DFT results

With r²SCAN, we obtain for an O atom (bonded to 2 Ga and 1 Zn; 3.89 Å from the defect) at interstitial H (charge -1; as a hydroxyl; nearest metals Ga at 2.5 Å, Ga at 2.7 Å, Ga at 3.1 Å, Ga at 3.3 Å and Ga at 3.3 Å) in amorphous Ga-Zn oxide (Ga:Zn = 2:1) (remark: not checked against measurements; a learned potential made the glass; metals trap two of the electrons; includes a lasting rearrangement of the glass; without the cell's charged background, about 0.2 eV higher per unit of positive charge; with the core hole its sign may differ) an initial-state O 1s binding-energy shift (relative to its element's mean in the defect-free film) of -0.35 eV and an initial-state O 1s binding-energy shift (relative to the same atom without the defect) of -0.03 eV.
With r²SCAN, we obtain for an O atom (bonded to 1 In and 3 Zn; 2.93 Å from the defect) at interstitial H (charge +1; as a hydroxyl; nearest metals Ga at 2.4 Å, Ga at 2.5 Å, Zn at 2.8 Å, In at 3.4 Å and Zn at 3.5 Å) in amorphous In-Ga-Zn oxide (In:Ga:Zn = 1:3:6) (remark: not checked against measurements; a learned potential made the glass; without the cell's charged background, about 0.2 eV higher per unit of positive charge; with the core hole its sign may differ) an initial-state O 1s binding-energy shift (relative to its element's mean in the defect-free film) of -0.07 eV and an initial-state O 1s binding-energy shift (relative to the same atom without the defect) of 0.23 eV.
Calculations on an O atom (bonded to 1 In, 1 Ga and 3 Zn; to 1 In, 1 Ga and 2 Zn without the defect; 3.19 Å from the defect) at an O vacancy (charge +2; the missing O was bonded to 4 In; nearest metals In at 2.3 Å, In at 2.4 Å, In at 2.4 Å, Zn at 2.8 Å and In at 3.3 Å) in amorphous In-Ga-Zn oxide (In:Ga:Zn = 1:1:2) with r²SCAN (remark: not checked against measurements; a learned potential made the glass; includes a lasting rearrangement of the glass; without the cell's charged background, about 0.2 eV higher per unit of positive charge; with the core hole its sign may differ) yield an initial-state O 1s binding-energy shift (relative to its element's mean in the defect-free film) of 0.37 eV and an initial-state O 1s binding-energy shift (relative to the same atom without the defect) of 0.20 eV.
Calculations on an O atom (bonded to 4 Zn; 3.04 Å from the defect) at an O vacancy (charge 0; the missing O was bonded to 1 Ga and 3 Zn; nearest metals Zn at 1.4 Å, Ga at 1.7 Å, Zn at 2.5 Å, Zn at 2.7 Å and Zn at 2.8 Å) in non-crystalline Ga-Zn oxide of metal composition Ga:Zn = 1:2 with r²SCAN (remark: not checked against measurements; a learned potential made the glass; with the core hole its sign may differ) yield an initial-state O 1s binding-energy shift (relative to its element's mean in the defect-free film) of -0.26 eV and an initial-state O 1s binding-energy shift (relative to the same atom without the defect) of -0.37 eV.
With r²SCAN, we obtain for an O atom (neighbours Ga at 1.89 Å (which has 5 O), Ga at 1.90 Å (4 O), Ga at 1.99 Å (5 O), Ga at 2.10 Å (4 O); 3.97 Å from the defect) at an O vacancy holding one H (charge -1; as H on metal; the missing O was bonded to 3 Ga; nearest metals Ga at 1.6 Å, Ga at 1.9 Å, Ga at 2.1 Å, Ga at 3.2 Å and Ga at 3.4 Å) in a-Ga₂O₃ (remark: not checked against measurements; a learned potential made the glass; metals trap two of the electrons; without the cell's charged background, about 0.2 eV higher per unit of positive charge; with the core hole its sign may differ) an initial-state O 1s binding-energy shift (relative to its element's mean in the defect-free film) of 0.75 eV and an initial-state O 1s binding-energy shift (relative to the same atom without the defect) of -0.43 eV.
Calculations on an O atom (bonded to 3 In and 1 Ga; 3.92 Å from the defect) at an O vacancy holding one H (charge -1; as H on metal; the missing O was bonded to 1 In, 1 Ga and 1 Zn; nearest metals In at 1.6 Å, Zn at 1.9 Å, Ga at 2.1 Å, Ga at 3.1 Å and Ga at 3.3 Å) in a-In–Ga–Zn–O with cation ratio In:Ga:Zn = 1:2:1 with r²SCAN (remark: not checked against measurements; a learned potential made the glass; it may ionize in a larger cell; metals trap two of the electrons, and in HSE06 such forms are almost never as stable as charge +1; includes a lasting rearrangement of the glass; without the cell's charged background, about 0.2 eV higher per unit of positive charge; with the core hole its sign may differ) yield an initial-state O 1s binding-energy shift (relative to its element's mean in the defect-free film) of -0.01 eV and an initial-state O 1s binding-energy shift (relative to the same atom without the defect) of -0.01 eV.
With r²SCAN, we obtain for an O atom (bonded to 2 In and 1 Ga; 1.76 Å from the defect) at interstitial H (charge -1; as a hydroxyl; nearest metals Zn at 2.6 Å, In at 2.9 Å, In at 2.9 Å, Ga at 3.0 Å and In at 3.1 Å) in a-In–Ga–Zn–O with cation ratio In:Ga:Zn = 3:1:1 (remark: not checked against measurements; a learned potential made the glass; it may ionize in a larger cell; metals trap two of the electrons, and in HSE06 such forms are almost never as stable as charge +1; without the cell's charged background, about 0.2 eV higher per unit of positive charge; with the core hole its sign may differ) an initial-state O 1s binding-energy shift (relative to its element's mean in the defect-free film) of 0.00 eV and an initial-state O 1s binding-energy shift (relative to the same atom without the defect) of 0.10 eV.
With r²SCAN, we obtain for an O atom (bonded to 3 Ga; 2.80 Å from the defect) at an O vacancy holding one H (charge -1; as H on metal; the missing O was bonded to 1 In and 2 Ga; nearest metals Ga at 1.4 Å, Ga at 1.6 Å, In at 2.4 Å, Ga at 2.9 Å and Ga at 3.4 Å) in non-crystalline In-Ga oxide of metal composition In:Ga = 1:5 (remark: not checked against measurements; a learned potential made the glass; metals trap two of the electrons, and in HSE06 such forms are almost never as stable as charge +1; without the cell's charged background, about 0.2 eV higher per unit of positive charge; with the core hole its sign may differ) an initial-state O 1s binding-energy shift (relative to its element's mean in the defect-free film) of 0.57 eV and an initial-state O 1s binding-energy shift (relative to the same atom without the defect) of -0.10 eV.
With r²SCAN, we obtain for an O atom (bonded to 4 Zn; 3.08 Å from the defect) at an O vacancy (charge 0; the missing O was bonded to 4 Zn; nearest metals Zn at 1.7 Å, Zn at 1.8 Å, Zn at 1.9 Å, Zn at 2.1 Å and Zn at 3.2 Å) in non-crystalline In-Zn oxide of metal composition In:Zn = 1:5 (remark: not checked against measurements; a learned potential made the glass; it may ionize in a larger cell; with the core hole its sign may differ) an initial-state O 1s binding-energy shift (relative to its element's mean in the defect-free film) of 0.15 eV and an initial-state O 1s binding-energy shift (relative to the same atom without the defect) of 0.07 eV.
Calculations on an O atom (bonded to 3 In and 1 Zn; 2.00 Å from the defect) at an O vacancy (charge +2; the missing O was bonded to 3 In and 1 Zn; nearest metals Zn at 1.8 Å, In at 2.5 Å, In at 2.7 Å, In at 2.7 Å and Zn at 3.0 Å) in amorphous In-Zn oxide (In:Zn = 1:1) with r²SCAN (remark: not checked against measurements; a learned potential made the glass; includes a lasting rearrangement of the glass; without the cell's charged background, about 0.2 eV higher per unit of positive charge; with the core hole its sign may differ) yield an initial-state O 1s binding-energy shift (relative to its element's mean in the defect-free film) of 0.10 eV and an initial-state O 1s binding-energy shift (relative to the same atom without the defect) of 0.31 eV.
Calculations on an O atom (bonded to 4 In; 3.87 Å from the defect) at an O vacancy holding one H (charge +1; as H on metal; the missing O was bonded to 2 In and 2 Zn; nearest metals Zn at 1.9 Å, In at 2.2 Å, In at 2.3 Å, Zn at 2.7 Å and In at 3.8 Å) in amorphous In-Zn oxide (In:Zn = 5:1) with r²SCAN (remark: not checked against measurements; a learned potential made the glass; without the cell's charged background, about 0.2 eV higher per unit of positive charge; with the core hole its sign may differ) yield an initial-state O 1s binding-energy shift (relative to its element's mean in the defect-free film) of 0.15 eV and an initial-state O 1s binding-energy shift (relative to the same atom without the defect) of 0.08 eV.
Calculations on an O atom (bonded to 1 In, 1 Ga and 1 Zn; to 2 In and 1 Zn without the defect; 3.59 Å from the defect) at an O vacancy holding one H (charge -1; as H on metal; the missing O was bonded to 3 In and 1 Zn; nearest metals Zn at 2.1 Å, In at 2.3 Å, In at 2.5 Å, In at 2.5 Å and In at 2.8 Å) in low-density amorphous InGaZnO₄ (5.53 g/cm³) with r²SCAN (remark: not checked against measurements; a learned potential made the glass; it may ionize in a larger cell; metals trap two of the electrons, and in HSE06 such forms are almost never as stable as charge +1; without the cell's charged background, about 0.2 eV higher per unit of positive charge; with the core hole its sign may differ) yield an initial-state O 1s binding-energy shift (relative to its element's mean in the defect-free film) of -0.67 eV and an initial-state O 1s binding-energy shift (relative to the same atom without the defect) of -0.20 eV.
With r²SCAN, we obtain for an O atom (bonded to 4 In; to 3 In without the defect; 2.41 Å from the defect) at an O vacancy holding one H (charge -1; as H on metal; the missing O was bonded to 2 In and 1 Ga; nearest metals In at 1.6 Å, Ga at 1.8 Å, In at 2.2 Å, In at 3.5 Å and In at 3.5 Å) in non-crystalline In-Ga oxide of metal composition In:Ga = 2:1 (remark: not checked against measurements; a learned potential made the glass; it may ionize in a larger cell; metals trap two of the electrons, and in HSE06 such forms are almost never as stable as charge +1; without the cell's charged background, about 0.2 eV higher per unit of positive charge; with the core hole its sign may differ) an initial-state O 1s binding-energy shift (relative to its element's mean in the defect-free film) of -0.28 eV and an initial-state O 1s binding-energy shift (relative to the same atom without the defect) of -0.05 eV.
With r²SCAN, we obtain for an O atom (bonded to 2 In and 1 Ga; 3.00 Å from the defect) at an O vacancy holding one H (charge -1; as H on metal; the missing O was bonded to 2 In and 1 Ga; nearest metals In at 1.9 Å, In at 2.1 Å, Ga at 2.4 Å, Ga at 3.3 Å and Ga at 3.4 Å) in amorphous In-Ga-Zn oxide (In:Ga:Zn = 3:2:1) (remark: not checked against measurements; a learned potential made the glass; it may ionize in a larger cell; metals trap two of the electrons, and in HSE06 such forms are almost never as stable as charge +1; without the cell's charged background, about 0.2 eV higher per unit of positive charge; with the core hole its sign may differ) an initial-state O 1s binding-energy shift (relative to its element's mean in the defect-free film) of -0.48 eV and an initial-state O 1s binding-energy shift (relative to the same atom without the defect) of -0.33 eV.
Calculations on an O atom (bonded to 2 In and 2 Ga; 3.57 Å from the defect) at an O vacancy (charge +2; the missing O was bonded to 3 In and 1 Ga; nearest metals In at 2.4 Å, In at 2.5 Å, Ga at 2.7 Å, In at 2.7 Å and Ga at 3.2 Å) in non-crystalline In-Ga oxide of metal composition In:Ga = 1:1 with r²SCAN (remark: not checked against measurements; a learned potential made the glass; the structure isn't a minimum in HSE06; without the cell's charged background, about 0.2 eV higher per unit of positive charge; with the core hole its sign may differ) yield an initial-state O 1s binding-energy shift (relative to its element's mean in the defect-free film) of 0.66 eV and an initial-state O 1s binding-energy shift (relative to the same atom without the defect) of 0.09 eV.
Calculations on an O atom (bonded to 1 In and 3 Zn; 2.62 Å from the defect) at an O vacancy with one H 3.8 Å away (charge -1; as H on metal; the missing O was bonded to 3 In and 1 Zn; the metals nearest to the vacant site are Zn at 1.8 Å, In at 1.8 Å, In at 2.2 Å, Zn at 2.9 Å and In at 3.2 Å) in non-crystalline In-Zn oxide of metal composition In:Zn = 2:1 with r²SCAN (remark: not checked against measurements; a learned potential made the glass; it may ionize in a larger cell; metals trap two of the electrons, and in HSE06 such forms are almost never as stable as charge +1; without the cell's charged background, about 0.2 eV higher per unit of positive charge; with the core hole its sign may differ) yield an initial-state O 1s binding-energy shift (relative to its element's mean in the defect-free film) of -0.08 eV and an initial-state O 1s binding-energy shift (relative to the same atom without the defect) of 0.38 eV.
Calculations on an O atom (bonded to 3 In and 1 Ga; 3.60 Å from the defect) at an O vacancy holding two H (charge 0; as two H on metals; the missing O was bonded to 3 In and 1 Ga; nearest metals Ga at 2.1 Å, In at 2.2 Å, In at 2.2 Å, In at 2.3 Å and In at 3.6 Å) in amorphous In-Ga oxide (In:Ga = 3:1) with r²SCAN (remark: not checked against measurements; a learned potential made the glass; with the core hole its sign may differ) yield an initial-state O 1s binding-energy shift (relative to its element's mean in the defect-free film) of 0.04 eV and an initial-state O 1s binding-energy shift (relative to the same atom without the defect) of -0.07 eV.
Calculations on an O atom (bonded to 1 In, 1 Ga and 2 Zn; 3.40 Å from the defect) at an O vacancy holding two H (charge +2; as one H on metal and a hydroxyl; the missing O was bonded to 4 Zn; nearest metals Zn at 1.9 Å, Zn at 1.9 Å, Zn at 2.0 Å, Zn at 2.0 Å and Ga at 3.6 Å) in amorphous In-Ga-Zn oxide (In:Ga:Zn = 5:1:6) with r²SCAN (remark: not checked against measurements; a learned potential made the glass; without the cell's charged background, about 0.2 eV higher per unit of positive charge; with the core hole its sign may differ) yield an initial-state O 1s binding-energy shift (relative to its element's mean in the defect-free film) of 1.00 eV and an initial-state O 1s binding-energy shift (relative to the same atom without the defect) of 0.11 eV.
Calculations on an O atom (bonded to 4 Zn; 3.00 Å from the defect) at interstitial H (charge -1; as H on metal; nearest metals Zn at 1.7 Å, Zn at 1.8 Å, Zn at 2.8 Å, Zn at 3.3 Å and Zn at 3.4 Å) in non-crystalline Ga-Zn oxide of metal composition Ga:Zn = 1:5 with r²SCAN (remark: not checked against measurements; a learned potential made the glass; usually not the lowest form at this charge; without the cell's charged background, about 0.2 eV higher per unit of positive charge; with the core hole its sign may differ) yield an initial-state O 1s binding-energy shift (relative to its element's mean in the defect-free film) of 0.07 eV and an initial-state O 1s binding-energy shift (relative to the same atom without the defect) of -0.17 eV.
Calculations on an O atom (bonded to 2 In and 1 Zn; 3.06 Å from the defect) at an O vacancy holding one H (charge +1; as H on metal; the missing O was bonded to 3 In; nearest metals In at 2.0 Å, In at 2.1 Å, In at 2.4 Å, Ga at 3.1 Å and Zn at 3.3 Å) in a-In–Ga–Zn–O with cation ratio In:Ga:Zn = 2:3:1 with r²SCAN (remark: not checked against measurements; a learned potential made the glass; without the cell's charged background, about 0.2 eV higher per unit of positive charge; with the core hole its sign may differ) yield an initial-state O 1s binding-energy shift (relative to its element's mean in the defect-free film) of -0.23 eV and an initial-state O 1s binding-energy shift (relative to the same atom without the defect) of 0.19 eV.
Calculations on an O atom (bonded to 3 Ga; 2.80 Å from the defect) at an O vacancy holding two H (charge +2; as one H on metal and a hydroxyl; the missing O was bonded to 3 Ga; nearest metals Ga at 1.8 Å, Ga at 2.0 Å, Ga at 2.2 Å, Ga at 3.1 Å and Zn at 3.6 Å) in amorphous Ga-Zn oxide (Ga:Zn = 5:1) with r²SCAN (remark: not checked against measurements; a learned potential made the glass; without the cell's charged background, about 0.2 eV higher per unit of positive charge; with the core hole its sign may differ) yield an initial-state O 1s binding-energy shift (relative to its element's mean in the defect-free film) of 0.64 eV and an initial-state O 1s binding-energy shift (relative to the same atom without the defect) of 0.42 eV.
With r²SCAN, we obtain for an O atom (bonded to 2 In and 2 Zn; 3.60 Å from the defect) at interstitial H (charge +1; as a hydroxyl; nearest metals Zn at 2.3 Å, Zn at 2.4 Å, In at 2.5 Å, Zn at 2.5 Å and Zn at 2.6 Å) in non-crystalline In-Zn oxide of metal composition In:Zn = 1:2 (remark: not checked against measurements; a learned potential made the glass; without the cell's charged background, about 0.2 eV higher per unit of positive charge; with the core hole its sign may differ) an initial-state O 1s binding-energy shift (relative to its element's mean in the defect-free film) of -0.12 eV and an initial-state O 1s binding-energy shift (relative to the same atom without the defect) of -0.14 eV.
With r²SCAN, we obtain for an O atom (bonded to 3 Ga; 3.95 Å from the defect) at an O vacancy (charge +2; the missing O was bonded to 2 Ga and 1 Zn; nearest metals Ga at 1.6 Å, Ga at 2.4 Å, Zn at 2.7 Å, Ga at 3.0 Å and Ga at 3.5 Å) in a-In–Ga–Zn–O with cation ratio In:Ga:Zn = 1:4:1 (remark: not checked against measurements; a learned potential made the glass; includes a lasting rearrangement of the glass; without the cell's charged background, about 0.2 eV higher per unit of positive charge; with the core hole its sign may differ) an initial-state O 1s binding-energy shift (relative to its element's mean in the defect-free film) of 0.54 eV and an initial-state O 1s binding-energy shift (relative to the same atom without the defect) of 0.65 eV.
Calculations on an O atom (bonded to 2 In and 1 Ga; to 3 In and 1 Ga without the defect; 2.47 Å from the defect) at an O vacancy holding one H (charge -1; as H on metal; the missing O was bonded to 1 In and 2 Ga; nearest metals Ga at 1.6 Å, In at 1.7 Å, Ga at 2.1 Å, In at 3.5 Å and In at 3.6 Å) in a-In–Ga–Zn–O with cation ratio In:Ga:Zn = 4:1:1 with r²SCAN (remark: not checked against measurements; a learned potential made the glass; it may ionize in a larger cell; metals trap two of the electrons, and in HSE06 such forms are almost never as stable as charge +1; without the cell's charged background, about 0.2 eV higher per unit of positive charge; with the core hole its sign may differ) yield an initial-state O 1s binding-energy shift (relative to its element's mean in the defect-free film) of 0.00 eV and an initial-state O 1s binding-energy shift (relative to the same atom without the defect) of -0.21 eV.
With r²SCAN, we obtain for an O atom (bonded to 2 In and 2 Ga; 3.88 Å from the defect) at an O vacancy holding one H (charge +1; as H on metal; the missing O was bonded to 3 In and 1 Ga; nearest metals Ga at 1.9 Å, In at 2.1 Å, In at 2.3 Å, In at 2.7 Å and In at 3.6 Å) in non-crystalline In-Ga oxide of metal composition In:Ga = 1:2 (remark: not checked against measurements; a learned potential made the glass; without the cell's charged background, about 0.2 eV higher per unit of positive charge; with the core hole its sign may differ) an initial-state O 1s binding-energy shift (relative to its element's mean in the defect-free film) of 0.54 eV and an initial-state O 1s binding-energy shift (relative to the same atom without the defect) of 0.06 eV.
Calculations on an O atom (bonded to 2 Ga and 2 Zn; 3.02 Å from the defect) at interstitial H (charge +1; as a hydroxyl; nearest metals Ga at 2.4 Å, Zn at 2.4 Å, Ga at 2.9 Å, Zn at 3.0 Å and In at 3.3 Å) in amorphous In-Ga-Zn oxide (In:Ga:Zn = 2:1:2) with r²SCAN (remark: not checked against measurements; a learned potential made the glass; without the cell's charged background, about 0.2 eV higher per unit of positive charge; with the core hole its sign may differ) yield an initial-state O 1s binding-energy shift (relative to its element's mean in the defect-free film) of 0.26 eV and an initial-state O 1s binding-energy shift (relative to the same atom without the defect) of 0.10 eV.
Calculations on an O atom (bonded to 2 In and 1 Ga; 3.11 Å from the defect) at interstitial H (charge -1; as a hydroxyl; nearest metals In at 2.6 Å, Ga at 2.7 Å, In at 2.8 Å, Ga at 2.8 Å and In at 2.8 Å) in a-In–Ga–Zn–O with cation ratio In:Ga:Zn = 2:2:1 with r²SCAN (remark: not checked against measurements; a learned potential made the glass; metals trap two of the electrons, and in HSE06 such forms are almost never as stable as charge +1; includes a lasting rearrangement of the glass; without the cell's charged background, about 0.2 eV higher per unit of positive charge; with the core hole its sign may differ) yield an initial-state O 1s binding-energy shift (relative to its element's mean in the defect-free film) of -0.61 eV and an initial-state O 1s binding-energy shift (relative to the same atom without the defect) of -0.33 eV.
Calculations on an O atom (bonded to 1 Ga and 3 Zn; 3.15 Å from the defect) at an O vacancy (charge 0; the missing O was bonded to 3 In and 1 Zn; nearest metals Zn at 1.9 Å, In at 1.9 Å, In at 2.1 Å, In at 2.3 Å and Ga at 3.3 Å) in a-In–Ga–Zn–O with cation ratio In:Ga:Zn = 2:1:3 with r²SCAN (remark: not checked against measurements; a learned potential made the glass; with the core hole its sign may differ) yield an initial-state O 1s binding-energy shift (relative to its element's mean in the defect-free film) of 0.45 eV and an initial-state O 1s binding-energy shift (relative to the same atom without the defect) of 0.09 eV.
With r²SCAN, we obtain for an O atom (bonded to 1 In and 3 Zn; 3.19 Å from the defect) at an O vacancy (charge +2; the missing O was bonded to 1 In and 3 Zn; nearest metals Zn at 2.3 Å, Zn at 2.3 Å, Zn at 2.5 Å, In at 2.5 Å and Zn at 3.1 Å) in non-crystalline In-Zn oxide of metal composition In:Zn = 1:3 (remark: not checked against measurements; a learned potential made the glass; includes a lasting rearrangement of the glass; without the cell's charged background, about 0.2 eV higher per unit of positive charge; with the core hole its sign may differ) an initial-state O 1s binding-energy shift (relative to its element's mean in the defect-free film) of 0.29 eV and an initial-state O 1s binding-energy shift (relative to the same atom without the defect) of 0.12 eV.
With r²SCAN, we obtain for an O atom (bonded to 2 In, 1 Ga and 1 Zn; 3.61 Å from the defect) at interstitial H (charge -1; as H on metal; nearest metals Ga at 1.6 Å, In at 2.9 Å, In at 3.1 Å, Zn at 3.2 Å and In at 3.3 Å) in a-In–Ga–Zn–O with cation ratio In:Ga:Zn = 10:1:1 (remark: not checked against measurements; a learned potential made the glass; the structure isn't a minimum in HSE06; usually not the lowest form at this charge; without the cell's charged background, about 0.2 eV higher per unit of positive charge; with the core hole its sign may differ) an initial-state O 1s binding-energy shift (relative to its element's mean in the defect-free film) of 0.08 eV and an initial-state O 1s binding-energy shift (relative to the same atom without the defect) of -0.51 eV.